1. NbVC<sub>2</sub> (P-6m2, no. 187), biaxial ε<sub>∥</sub> = -3%, (0001) plane: PET-OMat-S (machine-learned potential) (remark: without LO-TO splitting) highest Γ-point phonon frequency 693 1/cm